Ga$_{3}$InSb$_{2}$As$_{2}$ [P3m1, #156] was studied in DFT-LDA, where its mean density of states in a window of roughly ±0.2 eV centred on E$_{F}$ equals 0.037 states/eV per atom.
Within r2SCAN+SOC, Au$_{2}$RbKCs$_{2}$P$_{2}$ [Pm, #6] is found to have a volume per atom of 32.7 Å³ per atom.
Cd$_{2}$Pt$_{3}$ [P-3m1, #164] was studied in DFT (r2SCAN), where its volume per atom equals 16.6 Å³ per atom.
Within DFT (r2SCAN), Cd$_{5}$SSe$_{2}$Te$_{2}$ [R3m, #160] is found to have a mean density of states in a window of roughly ±0.2 eV centred on E$_{F}$ of 0.161 states/eV per atom.